Calculated properties

formula & space group & functional & remark & calculated band gap E$_g$ [eV] \\
\hline
LaTeBr & Pnma, no. 62 & HSE06 & - & 1.33 \\
CsRbNbF$_6$ & P$\bar{3}$1c, no. 163 & HSE06 & - & 2.49 \\
Ca$_2$HfO$_4$ & Pbam, no. 55 & HSE06 & - & 5.46 \\
MnFe$_5$ & Amm2, no. 38 & r2SCAN & - & 0.00 \\
YScTe$_2$ & Imm2, no. 44 & HSE06 & - & 0.00 \\
YAgP$_2$ & P4/nmm, no. 129 & r2SCAN & - & 0.00 \\
Ti$_4$VO$_8$ & P1, no. 1 & HSE06 & - & 1.23 \\
RaHgF5 & Immm & HSE06 & - & 0.58 \\
Tl2PdSe2 & Pbam & HSE06 & - & 0.20 \\
Li6B4O9 & P21/c & r2SCAN & - & 5.66 \\
Sm$_2$PdO$_4$ & Cmce, no. 64 & r2SCAN & 4f levels left out & 0.49 \\
Co2TeO6 & P42/mnm & HSE06 & - & 2.93 \\
Na$_2$ScF$_5$ & Cmcm, no. 63 & HSE06 & - & 8.78 \\
ZnMo$_2$O$_4$ & P1, no. 1 & HSE06 & - & 2.50 \\
BaCuS$_3$ & P2$_1$, no. 4 & HSE06 & - & 0.00 \\
Hf(HPO$_3$)$_2$ & P$\bar{3}$m1, no. 164 & r²SCAN+rVV10 & - & 5.47 \\